First-principles data

r2SCAN gives CrRu2Ge in #123 an ε″ (interband, 3 eV) of 21 and an ε″ (interband, 5 eV) of 12.
r²SCAN shifted to the HSE06 gap predicts that PdSrIO6 in #5 has a calculated optical absorption onset relative to E_g of 0.08 eV, a direct-transition absorption onset at α = 10 × 10⁴ cm⁻¹ of 2.53 eV, a direct absorption coefficient at 589 nm of 0.00 per μm and a maximum theoretical PV efficiency for a 0.5-micrometer-thick absorber (direct absorption only) of 9.7 %.
r2SCAN predicts that Ga2NbHf3 in #65 has an electronic density of states N(E_F) with SO coupling of 0.68 per eV per atom.
r²SCAN+rVV10 gives BaBS3 in P1 a B/G ratio of 2.36, a v_l of 3.84 km s⁻¹, a v_t of 2.00 km s⁻¹, an average elastic wave velocity v_m of 2.24 km s⁻¹, a Debye temperature θ_D of 228 K and a minimum phonon thermal conductivity of 0.51 W/mK.
r²SCAN+U gives Zn2Fe(PO4)2 in P-1 a V_zz(P) of -1.43 ×10²¹ V/m² and an asymmetry parameter η of the P EFG tensor of 0.20.
r²SCAN+U predicts that Mn2RaF6 in #162 has an electron density-of-states effective mass of 0.31 mₑ, an effective DOS N_c (T = 300 K) of 4.4e+18 cm^-3, a spacing of the two lowest conduction bands in the spin channel of the CBM of 2.91 eV, an exchange splitting between the conduction band minima of the two spin channels of 0.58 eV, a hole eff. mass of 13 mₑ and a density of states effective mass of holes of 11 mₑ.
r²SCAN+U gives FeMnLi4O6 in #5 a first-neighbor distance r(Fe–O) of 1.85 Å, a first-neighbor distance r(Mn–O) of 1.89 Å and a first-neighbor distance r(Li–O) of 1.99 Å.
r²SCAN+rVV10 predicts that VZrS4 in #12 has an ε″ (interband, 0.5 eV) of 17, an ε″ (interband, 0.75 eV) of 14, an ε″ (interband, 1 eV) of 3.4, an ε″ (interband, 1.25 eV) of 3.2, an ε″ (interband, 1.5 eV) of 5.0 and an ε″ (interband, 2 eV) of 9.2.
r²SCAN+U gives Mn3Ni3Te2O16 in #8 a B/G ratio of 1.75, a v_l of 6.47 km s⁻¹, a v_t of 3.68 km s⁻¹, an average elastic wave velocity v_m of 4.09 km s⁻¹, a Debye temperature θ_D of 550 K and a minimum phonon thermal conductivity of 1.6 W/mK.
r²SCAN+rVV10 predicts that AuCl2 in P-1 has a B/G ratio of 3.71, a v_l of 2.08 km s⁻¹, a v_t of 0.93 km s⁻¹, an average elastic wave velocity v_m of 1.04 km s⁻¹, a Debye temperature θ_D of 107 K and a minimum phonon thermal conductivity of 0.26 W/mK.
r²SCAN+SOC predicts that Ba6Te3SeS2 in #12 has a Δ_SO of 0.64 eV, a spin splitting ΔE_VB of 0.00 meV, a linear spin-splitting coefficient for holes of 0.00 eV Å, a conduction-band spin splitting of 0.00 meV and a conduction-band spin-splitting coefficient α of 0.00 eV Å.
r2SCAN predicts that AlZn2Ba2 in #12 has a DOS at E_F of 0.82 per eV per atom.
r²SCAN+rVV10 gives KRuCl4 in P-1 a K 3p PDOS per atom integrated over occupied states of 6.0, a K 3p-band center vs. VBM (occupied states) of -13.04 eV, a Ru 4d PDOS per atom integrated over occupied states of 6.6, a Ru 4d-band center vs. VBM (occupied states) of -2.33 eV, a Cl 3p PDOS per atom integrated over occupied states of 5.4 and a Cl 3p-band center vs. VBM (occupied states) of -3.43 eV.
r2SCAN gives V8Ti5 in #166 an atomic volume of 15 Å³/atom.
r²SCAN+U gives LaTiP2O8 in #5 a maximum spin moment within an atomic sphere of 0.69 μ_B.
r2SCAN predicts that Fe2Rh5Ga in Pbam has a magnetic moment of 1.2 μB/atom.
r2SCAN gives IrGe2 in #140 a DOS at E_F of 0.29 per eV per atom.
HSE06+SOC gives BiSb3Te6 in #8 an average electron effective mass of 0.12 mₑ.
r2SCAN gives Au7Pd2 in #162 a plasma frequency of 7.17 eV, a √⟨v_F²⟩ of 10.5 ×10⁵ m/s, a product of electrical resistivity ρ and carrier mean free path λ of 10.3 ×10⁻¹⁶ Ω m², a minimum plasma energy ħω_p of 7.10 eV, a ħω_p (max) of 7.21 eV and a resistivity–mean free path product along the best axis of 10.1 ×10⁻¹⁶ Ω m².
r2SCAN gives Y2S3 in #11 an electron effective mass along the b axis of 0.44 mₑ, an effective electron mass at 3° to the ab-plane normal of 0.97 mₑ and an electron effective mass in a direction tilted 3 degrees from the a axis of 2.2 mₑ.
r2SCAN predicts that Y2NiN2 in I4/mmm has a K_0 of 153 GPa.
r2SCAN predicts that Pt3Hf2 in #139 has a Hf 5d PDOS at E_F (states/eV/Hf atom) of 0.48 and a Pt 5d PDOS at E_F (states/eV/Pt atom) of 0.16.
r2SCAN gives Al8Mn4Th in #139 a heat of formation of -0.3 eV atom⁻¹.
r2SCAN predicts that CaSr5O6 in #12 has an average Sr Bader charge of 1.53 e, an average Ca Bader charge of 1.55 e and an average O Bader charge of -1.53 e.